Calculated properties

[DFT (PBEsol)] MnF2 in Pbcn, neutral F vacancy, 24-atom cell: net spin magnetisation per cell = 1 Bohr magnetons, maximum spin magnetic moment on a single atom = 4.308 Bohr magnetons
[HSE06 hybrid DFT] Sr3As2 in C2/m, Ge substituting for As, 1 in 14: net spin magnetisation per cell = 1 Bohr magnetons, maximum spin magnetic moment on a single atom = 0.502 Bohr magnetons
[mBEEF] LuScB2O6 in R-3, neutral Lu vacancy, 40-atom cell: net spin magnetisation per cell = 3 Bohr magnetons, maximum spin magnetic moment on a single atom = 0.324 Bohr magnetons
[DFT (PBEsol)] alpha-quartz GeO2, Mo_Ge, 1 of 9 replaced: net spin magnetisation per cell = 1.926 Bohr magnetons
[DFT (PBEsol)] In2Al3P2As3 in C2, neutral P interstitial, 30-atom cell (remark: doubtful): net spin magnetisation per cell = 0.311 Bohr magnetons, maximum spin magnetic moment on a single atom = 0.046 Bohr magnetons
[r2SCAN+rVV10] RbNbAsO5Cl in P4/nmm, neutral Cl vacancy, 36-atom cell: net spin magnetisation per cell = 1 Bohr magnetons, maximum spin magnetic moment on a single atom = 0.384 Bohr magnetons
[r2SCAN+rVV10] triclinic Ca2 F11 Ni2 O1 in P1, No. 1, middle one of the dopant pairs (remark: doubtful): net spin magnetisation per cell = 2 Bohr magnetons, maximum spin magnetic moment on a single atom = 0.866 Bohr magnetons, pairwise interaction energy ΔE_int (positive = repulsive) = -2.448 eV
[r2SCAN meta-GGA] rhombohedral double perovskite Ba2BiTaO6, Na_Ba, 1 of 6 replaced: net spin magnetisation per cell = 1 Bohr magnetons, maximum spin magnetic moment on a single atom = 0.151 Bohr magnetons